Relaxed structures from a DFT study of interstitial Na at the Te core of the 30° Shockley partial in CdTe (F-43m)

They can include metastable forms and reference structures, such as a clean host or a free molecule. Learned potentials proposed many of the starting structures, and made any amorphous part.

The defect in the dipole's cell (Cd288NaTe288, charge +1), relaxed in r2SCAN:
577
Lattice="24.8616 -22.7179 1.0841 23.4425 22.7179 -1.3517 0 0 18.5481" pbc="T T T"
Te 14.398 10.815 -0.661
Cd 33.171 11.859 -0.673
Te 30.514 10.878 -0.559
Cd 17.081 11.757 -0.55
Te 17.114 14.619 -0.551
Te 19.812 7.058 -0.483
Te 27.887 7.083 -0.457
Cd 30.542 8.052 -0.533
Te 22.473 10.844 -0.489
Cd 25.149 11.795 -0.493
Te 25.16 14.635 -0.471
Cd 19.805 15.553 -0.477
Cd 27.834 15.602 -0.521
Cd 27.959 4.252 -0.358
Cd 22.488 7.999 -0.447
Te 19.865 18.405 -0.397
Te 27.883 18.436 -0.434
Cd 22.556 19.373 -0.385
Te 30.875 -0.512 -0.13
Cd 17.45 0.382 -0.065
Cd 25.518 0.465 -0.137
Cd 33.483 0.514 -0.131
Te 20.354 -4.251 0.124
Cd 31.101 -3.352 0.11
Cd 23.015 -3.312 0.059
Te 33.912 -8.05 0.246
Te 36.614 -4.213 0.204
Te 17.766 -8.034 0.338
Cd 36.593 -7.098 0.326
Cd 15.078 -3.25 0.316
Cd 12.421 -7.172 0.579
Te 12.456 -4.374 0.568
Cd 39.323 -3.387 0.605
Te 9.723 -8.041 0.725
Cd 7.118 -3.292 0.837
Te 47.576 -0.5 0.846
Te 7.165 -0.461 0.895
Te 39.587 -0.508 0.904
Cd 44.931 0.47 0.911
Cd 4.546 0.518 1.054
Te 4.872 3.336 1.327
Cd 7.601 4.25 1.34
Cd 39.953 4.374 1.32
Te 39.932 7.176 1.402
Te 7.661 7.097 1.452
Cd 37.228 0.758 1.558
Te 13.133 3.2 1.637
Te 37.251 3.512 1.633
Cd 10.386 7.947 1.595
Cd 34.538 8.125 1.622
Te 34.532 10.936 1.634
Cd 13.062 11.783 1.647
Te 15.765 7.04 1.746
Cd 15.804 4.179 1.809
Te 31.901 7.113 1.783
Cd 18.445 7.98 1.828
Te 18.439 10.835 1.776
Te 26.501 10.862 1.824
Cd 21.121 11.774 1.827
Cd 29.169 11.823 1.764
Te 21.144 14.623 1.843
Te 29.171 14.656 1.791
Cd 23.826 15.577 1.85
Te 21.269 3.301 1.943
Cd 31.937 4.292 1.867
Te 23.86 7.077 1.877
Cd 26.528 8.026 1.859
Te 23.872 18.42 1.931
Cd 26.548 19.399 1.873
Cd 13.568 0.363 1.991
Te 29.312 3.29 1.968
Cd 23.936 4.239 1.973
Te 18.873 -0.486 2.248
Te 26.874 -0.493 2.191
Te 34.867 -0.504 2.199
Cd 21.514 0.475 2.177
Cd 29.522 0.465 2.174
Cd 24.396 -18.443 2.438
Te 24.381 -4.257 2.38
Te 32.493 -4.271 2.443
Cd 19.009 -3.307 2.449
Cd 27.051 -3.327 2.374
Te 21.712 -19.421 2.51
Te 24.471 -15.608 2.525
Cd 27.158 -14.658 2.5
Te 27.177 -11.816 2.524
Cd 29.864 -10.889 2.544
Te 21.784 -8.028 2.537
Te 29.851 -8.04 2.497
Cd 24.457 -7.091 2.483
Cd 35.181 -3.373 2.486
Cd 19.177 -14.617 2.617
Te 35.248 -11.897 2.638
Cd 21.825 -10.856 2.564
Cd 32.538 -7.133 2.553
Te 16.365 -4.287 2.62
Te 19.147 -11.798 2.659
Te 37.939 -8.06 2.658
Cd 16.421 -7.101 2.663
Cd 13.775 -10.864 2.844
Cd 40.635 -7.16 2.849
Cd 11.127 -3.311 2.773
Te 13.755 -8.051 2.908
Te 40.689 -4.292 2.921
Cd 43.402 -3.369 3.009
Cd 8.396 -7.081 3.052
Te 11.146 -0.543 3.129
Cd 8.573 0.531 3.128
Te 8.422 -4.252 3.156
Te 43.586 -0.519 3.22
Cd 40.976 0.513 3.228
Te 3.25 -0.479 3.379
Cd 0.599 0.483 3.442
Te 41.184 3.315 3.622
Te 8.954 3.309 3.669
Cd 38.592 8.11 3.734
Cd 11.727 4.089 3.915
Te 11.713 6.978 3.934
Te 35.904 7.213 3.932
Cd 35.856 4.417 3.965
Te 14.4 10.825 3.98
Cd 33.178 11.857 3.961
Cd 14.39 7.954 4.054
Cd 30.543 8.057 4.103
Te 22.475 10.847 4.149
Te 30.517 10.884 4.078
Cd 17.084 11.763 4.089
Cd 25.15 11.795 4.145
Te 17.115 14.624 4.087
Cd 27.837 15.575 4.119
Te 17.217 3.277 4.17
Te 33.287 3.319 4.193
Te 19.82 7.067 4.157
Te 27.888 7.086 4.179
Cd 22.497 8.004 4.192
Te 25.157 14.635 4.167
Cd 19.807 15.556 4.163
Te 19.868 18.407 4.243
Te 27.818 18.42 4.208
Te 25.307 3.297 4.302
Cd 19.888 4.221 4.251
Cd 27.959 4.255 4.278
Cd 22.56 19.374 4.26
Te 14.866 -0.509 4.503
Te 22.875 -0.482 4.502
Te 30.874 -0.51 4.508
Cd 25.526 0.469 4.498
Cd 33.484 0.514 4.506
Cd 17.501 0.453 4.552
Cd 28.402 -18.438 4.728
Te 28.421 -4.266 4.703
Cd 23.028 -3.312 4.695
Cd 31.099 -3.35 4.745
Te 25.709 -19.405 4.752
Cd 20.426 -18.434 4.836
Te 28.488 -15.599 4.818
Cd 23.152 -14.648 4.848
Cd 25.834 -10.873 4.841
Te 25.807 -8.035 4.804
Cd 28.486 -7.109 4.807
Te 20.369 -4.261 4.763
Te 36.614 -4.215 4.84
Te 20.471 -15.606 4.928
Cd 31.189 -14.677 4.852
Te 23.154 -11.815 4.879
Te 31.214 -11.826 4.865
Cd 33.914 -10.925 4.945
Te 33.913 -8.056 4.88
Cd 20.438 -7.088 4.859
Cd 14.985 -3.302 4.912
Cd 17.808 -10.862 4.987
Te 17.772 -8.042 4.976
Cd 36.593 -7.101 4.96
Te 15.129 -11.796 5.146
Cd 12.397 -7.079 5.221
Cd 39.322 -3.387 5.241
Te 12.325 -4.26 5.279
Te 9.728 -8.04 5.355
Cd 6.997 -3.308 5.464
Na 10.027 -1.814 5.542
Te 39.587 -0.508 5.539
Te 47.576 -0.5 5.488
Te 7.221 -0.434 5.539
Cd 44.929 0.47 5.549
Cd 4.545 0.524 5.705
Te 4.883 3.335 5.961
Cd 7.612 4.246 5.988
Cd 39.954 4.374 5.957
Te 39.933 7.175 6.038
Te 7.661 7.095 6.09
Cd 37.229 0.758 6.196
Cd 10.381 7.96 6.239
Te 13.118 3.207 6.293
Te 37.252 3.513 6.271
Cd 34.539 8.129 6.26
Te 34.533 10.942 6.272
Cd 13.061 11.793 6.285
Te 15.762 7.03 6.388
Te 31.902 7.116 6.419
Te 18.44 10.835 6.414
Cd 29.174 11.825 6.404
Te 29.173 14.659 6.437
Cd 15.808 4.164 6.466
Cd 31.936 4.295 6.504
Te 23.867 7.081 6.515
Cd 18.441 7.979 6.466
Cd 26.535 8.03 6.497
Te 26.505 10.866 6.462
Cd 21.122 11.775 6.466
Te 21.147 14.624 6.481
Cd 23.829 15.577 6.494
Te 21.281 3.303 6.586
Te 29.312 3.292 6.604
Cd 23.947 4.243 6.612
Te 23.875 18.421 6.576
Cd 26.549 19.402 6.561
Cd 13.323 0.367 6.689
Te 26.873 -0.491 6.83
Te 34.868 -0.504 6.836
Cd 21.53 0.476 6.806
Cd 29.521 0.467 6.812
Te 18.885 -0.481 6.86
Te 24.385 -4.257 7.019
Cd 27.055 -3.325 7.012
Te 21.711 -19.42 7.146
Cd 24.395 -18.442 7.075
Cd 27.155 -14.655 7.137
Te 29.851 -8.038 7.131
Cd 24.459 -7.091 7.121
Te 32.493 -4.269 7.077
Cd 35.182 -3.374 7.122
Cd 19.003 -3.308 7.065
Te 24.47 -15.608 7.161
Te 27.176 -11.814 7.159
Cd 21.828 -10.857 7.203
Cd 29.863 -10.887 7.176
Te 21.786 -8.029 7.178
Cd 32.538 -7.13 7.184
Te 16.352 -4.279 7.212
Cd 19.178 -14.618 7.256
Te 35.246 -11.887 7.276
Te 19.15 -11.799 7.299
Te 37.939 -8.053 7.295
Cd 16.425 -7.096 7.294
Cd 13.773 -10.853 7.466
Te 13.752 -8.036 7.516
Cd 40.636 -7.155 7.487
Te 40.689 -4.288 7.559
Cd 43.402 -3.367 7.647
Cd 8.396 -7.083 7.675
Te 8.436 -4.249 7.745
Cd 11.209 -3.454 7.842
Te 43.586 -0.518 7.857
Cd 8.601 0.498 7.901
Cd 40.974 0.511 7.864
Te 3.264 -0.476 8.024
Cd 0.61 0.484 8.078
Te 11.15 -0.633 8.15
Te 8.964 3.305 8.31
Te 41.185 3.313 8.258
Cd 38.591 8.117 8.365
Cd 11.73 4.107 8.582
Cd 35.856 4.418 8.602
Te 11.712 6.992 8.573
Te 35.904 7.214 8.568
Te 14.402 10.834 8.615
Cd 33.176 11.868 8.598
Cd 14.391 7.965 8.692
Cd 30.545 8.058 8.741
Te 30.519 10.885 8.718
Cd 17.087 11.767 8.726
Te 17.117 14.628 8.724
Te 17.23 3.281 8.817
Te 33.287 3.32 8.829
Te 19.827 7.075 8.793
Te 27.89 7.087 8.818
Cd 22.504 8.011 8.829
Te 22.482 10.854 8.786
Cd 25.158 11.804 8.783
Te 25.171 14.645 8.806
Cd 19.809 15.558 8.8
Cd 27.845 15.612 8.765
Te 27.904 18.448 8.843
Te 25.31 3.297 8.942
Cd 19.899 4.231 8.891
Cd 27.962 4.256 8.916
Te 19.868 18.41 8.881
Cd 22.559 19.376 8.904
Te 14.927 -0.53 9.059
Te 22.867 -0.479 9.144
Te 30.875 -0.511 9.144
Cd 25.521 0.469 9.137
Cd 33.484 0.515 9.143
Cd 17.543 0.459 9.18
Te 28.424 -4.267 9.34
Cd 23.023 -3.31 9.327
Te 25.71 -19.403 9.387
Cd 28.404 -18.441 9.367
Te 25.81 -8.035 9.441
Cd 28.49 -7.111 9.445
Te 20.36 -4.252 9.389
Cd 31.102 -3.351 9.382
Cd 20.427 -18.435 9.474
Te 28.486 -15.6 9.451
Cd 31.182 -14.668 9.485
Cd 23.154 -14.65 9.487
Te 23.157 -11.816 9.517
Te 31.211 -11.819 9.499
Cd 25.837 -10.874 9.48
Te 33.911 -8.042 9.515
Cd 20.435 -7.08 9.495
Te 36.614 -4.211 9.477
Te 20.473 -15.607 9.565
Cd 17.804 -10.856 9.622
Cd 33.907 -10.907 9.577
Te 17.768 -8.034 9.61
Cd 36.594 -7.096 9.599
Cd 15.087 -3.301 9.569
Te 15.124 -11.788 9.773
Cd 12.434 -7.18 9.887
Cd 39.322 -3.384 9.879
Te 9.73 -8.029 9.987
Te 12.493 -4.369 10.097
Cd 7.139 -3.277 10.098
Te 47.58 -0.498 10.122
Te 39.583 -0.505 10.176
Te 7.229 -0.443 10.218
Cd 44.934 0.472 10.184
Cd 4.589 0.511 10.356
Te 4.877 3.337 10.598
Cd 7.596 4.258 10.615
Cd 39.953 4.373 10.59
Te 7.655 7.107 10.72
Te 39.932 7.175 10.668
Cd 37.225 0.759 10.838
Te 13.135 3.213 10.933
Te 37.25 3.514 10.908
Cd 10.364 7.997 10.859
Cd 34.537 8.129 10.895
Te 34.533 10.941 10.907
Cd 13.066 11.795 10.925
Te 15.769 7.051 11.024
Cd 29.173 11.83 11.042
Cd 15.804 4.192 11.098
Cd 31.937 4.293 11.14
Te 31.902 7.114 11.056
Cd 18.451 7.988 11.104
Cd 26.533 8.03 11.135
Te 18.444 10.843 11.051
Te 26.505 10.866 11.1
Cd 21.127 11.78 11.102
Te 21.151 14.629 11.118
Te 29.179 14.661 11.072
Cd 23.833 15.584 11.128
Te 21.281 3.305 11.227
Te 29.312 3.291 11.241
Te 23.865 7.082 11.154
Te 23.894 18.426 11.207
Cd 26.578 19.403 11.171
Cd 13.558 0.372 11.319
Cd 23.947 4.244 11.251
Cd 29.522 0.465 11.447
Te 18.871 -0.475 11.517
Te 26.873 -0.492 11.465
Te 34.865 -0.504 11.474
Cd 21.517 0.477 11.451
Cd 27.054 -3.326 11.647
Cd 24.399 -18.443 11.714
Te 24.383 -4.256 11.651
Te 32.492 -4.27 11.716
Cd 19.039 -3.301 11.719
Te 21.714 -19.419 11.784
Te 24.472 -15.608 11.8
Cd 27.159 -14.658 11.776
Te 27.178 -11.816 11.798
Cd 21.826 -10.856 11.837
Cd 29.866 -10.889 11.818
Te 21.786 -8.027 11.809
Te 29.851 -8.04 11.771
Cd 24.459 -7.09 11.756
Cd 32.538 -7.132 11.827
Cd 35.18 -3.374 11.76
Cd 19.177 -14.617 11.891
Te 35.243 -11.858 11.908
Te 19.149 -11.799 11.931
Te 37.94 -8.05 11.933
Cd 16.432 -7.091 11.938
Te 16.397 -4.274 11.886
Cd 13.784 -10.887 12.119
Cd 40.637 -7.154 12.125
Te 13.779 -8.076 12.194
Te 40.689 -4.287 12.196
Cd 8.408 -7.086 12.326
Cd 43.402 -3.366 12.286
Te 8.426 -4.263 12.404
Cd 11.089 -3.269 12.354
Te 43.583 -0.516 12.49
Cd 40.973 0.516 12.5
Cd 8.559 0.551 12.529
Te 11.166 -0.472 12.604
Te 3.261 -0.474 12.66
Cd 0.611 0.484 12.716
Te 8.951 3.35 12.942
Te 41.183 3.318 12.895
Cd 38.597 8.093 13.006
Cd 11.714 4.192 13.187
Cd 35.853 4.418 13.24
Te 11.702 7.053 13.191
Te 35.903 7.213 13.204
Cd 33.181 11.863 13.238
Cd 14.399 7.964 13.338
Te 14.405 10.835 13.256
Te 17.224 3.289 13.445
Te 19.82 7.076 13.435
Cd 30.544 8.058 13.378
Te 22.478 10.853 13.424
Te 30.521 10.884 13.353
Cd 17.089 11.768 13.366
Cd 25.154 11.803 13.42
Te 17.118 14.628 13.362
Te 25.169 14.642 13.442
Cd 19.81 15.558 13.437
Cd 27.844 15.609 13.397
Te 33.285 3.318 13.467
Cd 19.895 4.232 13.532
Te 27.89 7.086 13.454
Cd 22.498 8.01 13.468
Te 19.873 18.409 13.516
Te 27.889 18.443 13.479
Cd 22.567 19.373 13.532
Te 25.311 3.298 13.58
Cd 27.963 4.255 13.553
Te 14.906 -0.497 13.767
Te 22.872 -0.479 13.778
Te 30.873 -0.512 13.782
Cd 17.532 0.48 13.848
Cd 25.524 0.47 13.772
Cd 33.481 0.513 13.781
Te 25.713 -19.402 14.026
Cd 28.409 -18.441 14.009
Te 20.382 -4.258 14.037
Te 28.42 -4.267 13.977
Cd 31.099 -3.352 14.02
Cd 23.039 -3.308 13.97
Cd 20.426 -18.432 14.11
Te 28.491 -15.6 14.092
Cd 31.19 -14.676 14.131
Cd 23.153 -14.647 14.123
Te 31.214 -11.824 14.141
Cd 25.835 -10.873 14.116
Te 25.807 -8.034 14.078
Cd 20.442 -7.084 14.133
Cd 28.487 -7.11 14.082
Te 36.614 -4.212 14.115
Te 20.471 -15.605 14.202
Te 23.154 -11.813 14.154
Cd 33.911 -10.916 14.229
Te 17.778 -8.041 14.25
Te 33.912 -8.048 14.157
Cd 36.593 -7.097 14.237
Cd 15.031 -3.28 14.197
Cd 17.81 -10.859 14.26
Te 15.139 -11.815 14.419
Cd 12.418 -7.109 14.509
Cd 39.322 -3.384 14.516
Te 9.736 -8.037 14.634
Te 12.411 -4.302 14.609
Cd 7.125 -3.289 14.744
Te 7.238 -0.456 14.841
Te 39.588 -0.505 14.814
Te 47.568 -0.5 14.752
Cd 44.925 0.473 14.819
Cd 4.601 0.504 14.987
Cd 12.492 0.303 15.098
Te 4.881 3.331 15.238
Cd 39.954 4.371 15.233
Cd 7.607 4.248 15.279
Te 39.933 7.173 15.317
Te 7.662 7.099 15.369
Cd 37.228 0.758 15.47
Te 13.041 3.162 15.483
Te 37.251 3.512 15.544
Cd 10.379 7.964 15.533
Cd 34.537 8.126 15.534
Te 34.532 10.937 15.548
Cd 13.062 11.793 15.562
Cd 15.748 4.086 15.735
Te 15.74 6.976 15.66
Te 31.9 7.112 15.693
Cd 18.412 7.954 15.743
Te 18.431 10.815 15.688
Te 26.501 10.862 15.736
Cd 21.112 11.765 15.74
Cd 29.169 11.824 15.676
Te 29.172 14.653 15.707
Cd 31.936 4.292 15.778
Te 23.864 7.079 15.79
Cd 26.531 8.027 15.771
Te 21.143 14.616 15.754
Cd 23.824 15.576 15.762
Te 23.884 18.419 15.844
Cd 26.568 19.396 15.805
Te 21.279 3.301 15.863
Te 29.311 3.29 15.879
Cd 23.943 4.242 15.888
Te 26.871 -0.493 16.104
Te 34.867 -0.504 16.11
Cd 21.521 0.472 16.084
Cd 29.519 0.464 16.086
Te 18.88 -0.478 16.156
Cd 24.397 -18.442 16.349
Te 24.384 -4.256 16.299
Cd 19.007 -3.305 16.337
Cd 27.054 -3.327 16.288
Te 21.711 -19.419 16.42
Te 24.471 -15.607 16.435
Cd 27.158 -14.656 16.411
Te 27.177 -11.815 16.434
Te 29.85 -8.04 16.407
Cd 24.458 -7.091 16.395
Te 32.492 -4.27 16.353
Cd 35.18 -3.374 16.397
Cd 19.177 -14.616 16.53
Cd 21.826 -10.854 16.478
Cd 29.865 -10.889 16.454
Te 21.784 -8.026 16.454
Cd 32.538 -7.132 16.465
Te 16.37 -4.276 16.504
Te 35.246 -11.882 16.556
Te 19.149 -11.798 16.574
Te 37.939 -8.053 16.57
Cd 16.428 -7.084 16.566
Cd 13.781 -10.884 16.74
Te 13.773 -8.076 16.793
Cd 40.636 -7.156 16.761
Te 40.689 -4.289 16.832
Cd 43.403 -3.367 16.918
Cd 11.072 -3.229 16.898
Cd 8.399 -7.087 16.959
Te 8.418 -4.271 17.051
Te 43.586 -0.518 17.13
Cd 40.975 0.512 17.139
Cd 8.649 0.413 17.154
Te 3.238 -0.479 17.277
Cd 0.593 0.486 17.342
Te 11.235 -0.508 17.411
Te 41.184 3.314 17.535
Te 8.932 3.265 17.59
Cd 38.592 8.114 17.646
Cd 11.693 4.039 17.809
Te 11.711 6.946 17.842
Te 35.904 7.212 17.842
Cd 35.856 4.417 17.876
Cd 14.381 7.942 17.957
Te 17.203 3.235 18.079
Te 33.287 3.319 18.104
Te 25.307 3.294 18.217
Cd 19.858 4.21 18.156
Te 14.861 -0.553 18.273
Te 22.866 -0.481 18.419
Cd 28.405 -18.441 18.639
Te 28.423 -4.268 18.616
Te 25.708 -19.403 18.662
Cd 20.427 -18.434 18.748
Te 28.488 -15.6 18.727
Te 25.809 -8.035 18.716
Cd 28.488 -7.111 18.72
Te 20.473 -15.607 18.839
Cd 31.186 -14.672 18.765
Cd 23.154 -14.65 18.76
Te 23.156 -11.816 18.791
Te 31.212 -11.821 18.778
Cd 25.836 -10.874 18.753
Cd 20.432 -7.076 18.772
Cd 17.803 -10.854 18.897
Cd 33.912 -10.917 18.865
Te 15.125 -11.792 19.06
